| Crystal | Space group | Case | Functional | Fraction of the local moment magnitude retained in the spin-disordered state [%] | P(spin-disordered) − P(spin-ordered) [GPa] |
|---|---|---|---|---|---|
| La2NiMnO6 | P21/c | transition: Curie | r2SCAN | 97 | -0.1 |